{"compound": "BiAlSe₃", "space_group": "R3m", "method": "r2SCAN+rVV10", "hole conductivity effective mass (directional harmonic mean) [mₑ]": 0.514}
{"compound": "In₆AlSb₇", "space_group": "R3m", "method": "PBEsol", "volume [Å3/atom]": 34}
{"compound": "La₂CoSn", "space_group": "R3m", "system": "+1.6% biaxial strain in the (11-20) plane", "method": "HSE06", "remark": "without LO-TO splitting", "top zone-centre optical mode [cm⁻¹]": 189}
{"compound": "NbAl", "space_group": "P63/mmc", "method": "r2SCAN", "volume [Å3/atom]": 17}
{"compound": "NaMoTl2F6", "space_group": "Fm-3m", "system": "+1% biaxial strain in the (111) plane", "method": "EV93", "magnetic moment [μB/atom]": 0.3}
{"compound": "Sr4Br3Cl5", "space_group": "Pm", "system": "+1.8% shear strain between [100] and [010]", "method": "DSH", "calculated direct band gap [eV]": 8.044}
{"compound": "Zn₃HgS₂Se₂", "space_group": "R3m", "method": "SevenNet-0 (machine-learned potential)", "minimum optical phonon frequency ω_min at the Γ point (imaginary modes negative) [cm⁻¹]": 32.34}
{"compound": "BC8 Si", "system": "+3.6% shear strain between [001] and [110]", "method": "r2SCAN", "average nearest-neighbor distance ⟨d_NN⟩ [Å]": 2.317, "d_min(Si–first shell) [Å]": 2.313, "first-shell Si bond distance (max.) [Å]": 2.408}
{"compound": "SrIrZnCd", "space_group": "Cm", "method": "optB86b-vdW", "DOS near E_F (about ±0.4 eV) [states/eV per atom]": 0.509}
{"compound": "Sr₂CoAuP", "space_group": "P4/mmm", "method": "PBEsol", "remark": "without LO-TO splitting", "top zone-centre optical mode [cm⁻¹]": 632}
{"compound": "Fr₂MoOI₅", "space_group": "I4mm", "system": "-4.5% uniaxial strain along [110], other dimensions held", "method": "r2SCAN", "remark": "not the ground state", "magnetic moment [μB/atom]": 0.1}
{"compound": "AlB₂P₂As", "space_group": "I-4m2", "system": "+2% biaxial strain in the (001) plane, other dimensions held", "method": "PBEsol", "calculated direct band gap [eV]": 0.574}